First-principles data

1. GeO12Pb2Se4 (No. 14): DFT-HSE06 calculated band gap 4.69 eV; vs experiment: GeO12Pb2Se4 (monoclinic): band gap = 4.1 eV